First-principles data

compound & space group & case & method & remark & result \\
\hline
reaction Al(CH3)3* → Al(CH3)2* + CH3* on Al/Ni-terminated NiAl(110) precovered with 3.7 (Cp) per nm² & - & 1.64 nm² cell & harmonic transition-state theory on r2SCAN+rVV10//rev-vdW-DF2 & the same calculation in rev-vdW-DF2 missed its lab check on clean surfaces' barriers; it may split as it lands; the barrier may be too high, as the path starts above the reactants' lowest state; the saddle has no imaginary mode on a rigid slab; the saddle is mainly another motion than the bond's breaking; may be too fast, as any rise to the separated fragments isn't counted & log10 of the forward rate constant in s⁻¹ (200 °C) -4.2; log10 of the forward rate constant in s⁻¹ (300 °C) -1.7; log10 of the forward rate constant in s⁻¹ (400 °C) 0.0 \\
the gas-phase reaction TiCl3(NEt2) → TiCl3(NHEt) + C2H4 & - & - & transition-state theory on PBE0-D3(BJ) & not checked against measurements & log10 of the high-pressure rate constant in s⁻¹ (200 °C) -18.5; log10 of the high-pressure rate constant in s⁻¹ (300 °C) -12.8; log10 of the high-pressure rate constant in s⁻¹ (400 °C) -8.8 \\
bare TiN(100) slab & - & reaction [C2H6N]* + MoCp2H2 → H* + [C2H6N]MoH(C5H5)2 (MoCp2H2 = bis(cyclopentadienyl)dihydridomolybdenum) at a full inhibitor layer of bis(dimethylamino)dimethylsilane (bound by SiMe2(NMe2)2 → SiC4H12N* + C2H6N*; 1.1 per nm²), 1.78 nm² cell & rev-vdW-DF2//r2SCAN+rVV10 & not checked against measurements; from a constrained structure, not a true saddle; its electronic state is in doubt; the true top may be higher & activation barrier (from the adsorbed state) 2.93 eV \\
aqueous-phase scission of the gallium–phosphorus bond in Ga(OH)$_{2}$(H$_{2}$O)-PH$_{2}$ (a molecular model for GaP) by the OH⁻ ion & - & 6 further explicit waters, etchant at 1 mol/L, hydrolysis & ωB97M-V/C-PCM//B3LYP-D4 & this method missed its lab check; in ωB97M-V/SMD it lies below a neighboring minimum, so is no barrier from that side; includes the metal's uptake of water; the metal may hold too few waters & Gibbs energy of the second transition state relative to the separated reactants (H transfer, 25 °C) 5.2 kJ/mol \\
the reaction AlH2* + CuCl* → AlH2Cl* + Cu* on Al-terminated θ-CuAl2(001) & - & - & rev-vdW-DF2 & this method puts whole depositions too far uphill; the surface itself rearranges & reaction energy (each species adsorbed separately) 0.01 eV \\
HfZrO4 & Pc & F on O's site next to a vacancy of O, polar orthorhombic phase, Hf and Zr in alternate (001) planes, charge -3, on the O site with 2 Hf at 2.04 to 2.13 Å and 1 Zr at 2.17 Å and the O site with 2 Zr at 2.04 to 2.16 Å and 1 Hf at 2.13 Å, atom: O with 2 Hf at 2.06 to 2.17 Å and 2 Zr at 2.16 to 2.77 Å, 5.4 Å from the defect & PBEsol ΔSCF on r2SCAN geometries & such values missed their lab check & core-level O 1s binding-energy shift (relative to the same site in the perfect crystal) -0.85 eV; core-level O 1s binding-energy shift (relative to the mean over O's sites in the perfect crystal) -0.63 eV \\
disordered RuO$_{2}$ on Ru(0001) with an OH density of 3.8 nm⁻² (ruthenium native-oxide model) & - & reaction O-H* + HfCl4 → O-HfCl3* + HCl, 1.57 nm² cell & r2SCAN+rVV10 & a structure isn't fully relaxed; one patch of a glass that a learned potential made & H-Cl distance at the transition state (a bond that the reaction forms) 1.33 Å; Hf-O distance at the transition state (a bond that the reaction forms) 1.96 Å; O-H distance at the transition state (a bond that the reaction breaks) 1.75 Å; lower bound on the transition state's imaginary frequency 176 cm-1 \\
a shorted capacitor of polar (Pca21) Hf0.5Zr0.5O2 (001) between Mo(110) electrodes & - & 8 cation planes thick, ordered alloy, bcc Mo strained to fit the film, abrupt single-domain model, polarization counted from cubic fluorite, polarized from bottom to top, with one O vacancy between cation planes 7 and 8 from the bottom, on a site that is fourfold in the bulk, one per 79 Å², neutral cell, planes counted from the interface that the polarization points away from & r2SCAN+rVV10 & not checked against measurements & mean cation Bader charge in cation plane 7 2.57 e; mean cation Bader charge in cation plane 8 2.16 e \\
the gas-phase reaction InMe2(OSiH3) → InMe(OSiH3) + Me & - & - & PBE0-D3(BJ) & not checked against measurements & bond dissociation enthalpy at 298 K 252.2 kJ/mol; reaction entropy at 298 K and 1 bar 151 J/(mol K) \\
InGaZnO$_{4}$ quenched into the amorphous state at 3 K ps⁻¹ & - & O atom (neighbours Ga at 1.80 Å (which has 4 O), Zn at 1.91 Å (4 O), In at 2.21 Å (5 O); 3.5 Å from the defect) at an O vacancy holding one H (charge -1; as H on metal; the missing O was bonded to 2 In and 1 Ga; nearest metals Ga at 1.5 Å, In at 1.8 Å, In at 2.3 Å, Zn at 3.1 Å and Zn at 3.2 Å) & r²SCAN & such values missed their lab check; a learned potential made the glass; it may ionize in a larger cell; metals trap two of the electrons, and in HSE06 such forms are almost never as stable as charge +1; the sign means little, as η is near 1 & quadrupole coupling C_Q of ¹⁷O 4.73 MHz; field-gradient asymmetry η 0.87 \\
bare Ru(0001) & - & surface Ru atom (bonded to H and 9 Ru, and to C and Hf of the adsorbate; 0.1 Å above the adsorbate-free surface's top heavy atom) beside reacted Hf(MeCp)2Me(OMe) (split into C13H17HfO (on Ru) and CH3 (on Ru)), coverage 0.63 per nm² & r2SCAN+rVV10 & other products may be lower & bond length Ru-H 2.01 Å; shortest bond length Ru-Ru 2.62 Å; longest bond length Ru-Ru 2.79 Å; bond length Ru-C (to the adsorbate) 2.42 Å; bond length Ru-Hf (to the adsorbate) 3.24 Å \\
gaseous AuCl(NH3)⁻ & - & doublet, in loosely held pieces, anion of: amminechlorogold & ωB97X-D3(BJ) & - & Hirshfeld charge on the Au atom -0.37 e; Hirshfeld charge on the Cl atom -0.52 e; Hirshfeld spin population on the Au atom 0.83; Hirshfeld spin population on the Cl atom 0.15 \\
the reaction C2H5* → CH3CH* + H* on Si-terminated hexagonal MoSi2(10-11) & - & - & rev-vdW-DF2 & this method missed its lab check & activation barrier from the adsorbed reactant 0.77 eV \\
TiO$_{2}$ in the anatase structure with Ti-site substitution of 3 Te per 8 f.u. & - & one quasi-random cell, stress-free, space group P1 & r2SCAN+rVV10 & not checked against measurements; the anatase cell is partly reconstructed & shortest lattice constant 3.645 Å; middle lattice constant 3.827 Å; longest lattice constant 11.230 Å; volume per formula unit 38.41 Å³; largest displacement from an ideal site 1.59 Å \\
clean Mo(110) & - & C atom (in C5H5Co; bonded to H, 2 C and Co; one of 5 alike) of the adsorbed product of the step Co(C5H5)(CO)* → Co(C5H5)* + CO* (earlier: CoCp(CO)2 dissociates at its bond to CO), coverage 0.89 per nm² & r2SCAN ΔSCF on r2SCAN+rVV10 geometries & not checked against measurements; the product may have lower forms & core-level C 1s binding-energy shift (relative to C bonded to H, 2 C and Co in gaseous CoCp(CO)2, after adding the adsorbate-free surface's work function) -1.90 eV; initial-state part of the C 1s shift (relative to C bonded to H, 2 C and Co in gaseous CoCp(CO)2, after adding the adsorbate-free surface's work function) 0.33 eV; final-state (screening) part of the C 1s shift (relative to C bonded to H, 2 C and Co in gaseous CoCp(CO)2, after adding the adsorbate-free surface's work function) -2.23 eV \\
a shorted capacitor of tetragonal (P4mm) KNbO3 (001) between Ir-ended IrAl(001) electrodes & - & 17 cation planes thick, ending in NbO2, CsCl-type IrAl strained to fit the film, abrupt single-domain model & TASK on r2SCAN+rVV10 geometries & the same calculation in r2SCAN+rVV10 missed its lab check; the electrode is strained by up to 6.1%; sensitive to the k-mesh; carriers spilled into the film in r2SCAN+rVV10, so barriers and fields reflect a pinned band edge, not the interface; includes any change in the interface's bonding & change in the electron barrier on polarization switching (pointing away from the electrode minus toward it) 0.79 eV \\
aqueous Si–N cleavage of the Si(NH$_{2}$)$_{2}$F-NHSiH$_{3}$ cluster model of SiN_x with water as the reactant and NH$_{3}$ as the promoter & - & 3 further explicit waters, etchant at 1 mol/L, associative path & ωB97M-V/SMD//B3LYP-D4 & this method missed its lab check; probably overstates the barrier, as another protonated group would leave first; another path, with a much lower barrier, may be taken instead; ωB97M-V's Si-N barriers are far below those from measured etch rates & gas-phase electronic part of the Gibbs energy barrier at 25 °C 112.0 kJ/mol; continuum solvation part of the Gibbs energy barrier at 25 °C -42.1 kJ/mol; zero-point part of the Gibbs energy barrier at 25 °C -14.6 kJ/mol; thermal enthalpy part of the Gibbs energy barrier at 25 °C 1.4 kJ/mol; entropic (-TΔS) part of the Gibbs energy barrier at 25 °C -5.0 kJ/mol \\
amorphous mixed oxide of indium, gallium and zinc in the atomic proportions 1:1:2 & - & Ga atom (bonded to 4 O; 3.53 Å from the defect) at interstitial H (charge -1; as H on metal; nearest metals Zn at 1.7 Å, In at 1.9 Å, Zn at 3.2 Å, Ga at 3.3 Å and Ga at 3.3 Å) & r²SCAN & such values missed their lab check; a learned potential made the glass; usually not the lowest form at this charge & quadrupole coupling C_Q of ⁷¹Ga -12.9 MHz; field-gradient asymmetry η 0.55 \\
gaseous MnCp(NH2)⁺ & - & cation of: amido(cyclopentadienyl)manganese & ωB97M-V//ωB97X-D3(BJ) & - & ground-state spin multiplicity 5 \\
TaSi2 & P6222 & interstitial F & r²SCAN & not checked against measurements & formation energy relative to that of F's most stable site (extreme Ta-rich limit, where a native defect costs no energy) 1.89 eV; formation energy relative to that of F's most stable site (extreme Si-rich limit, where a native defect costs no energy) 2.36 eV; formation energy relative to that of F's most stable site (chemical potentials midway between their two extremes) 0.85 eV \\
reaction SnH(NH$_{2}$)$_{2}$(g) → Sn(NH$_{2}$)$_{2}$(g) + H(g) & - & - & PBE0-D3(BJ)//ωB97X-D3(BJ) & not checked against measurements & bond dissociation energy at 0 K 1.07 eV \\
O vacancy (V_O) in an MIM stack of amorphous SiO$_{2}$ with Pt(111) electrodes & - & 10.5 Å from the electrode's outer plane at interface 2, in the amorphous SiO2, at a site bonded to 2 Si, 9.9×10¹³ per cm² & HSE & one site in one model; run without spin & charge state at the electrode's Fermi level 0.00 e; number of Bader electrons that the electrode gains from the defect -0.01; shortest distance across the vacancy, Si-Si 2.43 Å \\
shorted FeCAP made of (001)-oriented Pca21 HfO$_{2}$ and Nb(110) electrodes & - & 8 cation planes thick, bcc Nb strained to fit the film, abrupt single-domain model, polarization counted from cubic fluorite & PBEsol on r2SCAN+rVV10 geometries & the same calculation in HSE06 missed its lab check & electron barrier (interface that the polarization points away from) 1.28 eV; electron barrier (interface that the polarization points toward) 1.50 eV; hole barrier (interface that the polarization points away from) 3.13 eV; hole barrier (interface that the polarization points toward) 2.91 eV \\
the reaction CCCCC* → CCC* + C2* on Rh(211) & - & - & optB88-vdW//rev-vdW-DF2 & the same calculation in rev-vdW-DF2 missed its lab check & activation barrier from the adsorbed reactant 0.84 eV \\